{"compound": "orthorhombic magnesium ferrite(110) surface", "space_group": "Imma", "system": "terminated by half a layer of Fe over MgFeO4", "method": "r2SCAN+U", "outward relaxation of surface Fe atoms relative to the slab center [Å]": -0.78}
{"compound": "triclinic HfTi3O8(010) surface", "space_group": "P-1", "system": "terminated by O over O, O, O and Hf", "method": "r²SCAN", "outward relaxation of surface O atoms relative to the slab center [Å]": -0.07}
{"compound": "tetragonal Ti2In5(310) surface", "space_group": "P4/mbm", "system": "terminated by In over Ti", "method": "r²SCAN", "outward relaxation of surface In atoms relative to the slab center [Å]": 0.17}
{"compound": "hexagonal TiCrP(10-10) surface", "space_group": "P-62m", "system": "terminated by Ti over P", "method": "r²SCAN", "outward relaxation of surface Ti atoms relative to the slab center [Å]": -0.14}
{"compound": "rhombohedral Ba3Sc4O9(02-27) surface", "space_group": "R-3", "system": "terminated by Ba (out of Ba3Sc4O7) over O, Ba2Sc4O7 (out of Ba3Sc4O7) and O", "method": "r²SCAN", "outward relaxation of surface Ba atoms relative to the slab center [Å]": -0.19}
{"compound": "BaSn(AsO4)2", "space_group": "C2/m", "system": "(11-2) surface, ending in O over O and O", "method": "r²SCAN", "outward relaxation of surface O atoms relative to the slab center [Å]": -0.20}
{"compound": "Gd2Cu2Cd", "space_group": "P4/mbm", "system": "(100) surface, ending in Gd over Cu", "method": "r²SCAN", "outward relaxation of surface Gd atoms relative to the slab center [Å]": -0.12}
{"compound": "Bi2InS4", "space_group": "Pbam", "system": "(100) surface, ending in S over S and Bi", "method": "r²SCAN", "outward relaxation of surface S atoms relative to the slab center [Å]": -0.09}